Calculated properties

| Crystal | Space group | Theory | Volume [Å³/atom] |
|---|---|---|---|
| cadmium orthosilicate | Fddd, orthorhombic | r²SCAN | 12.5 |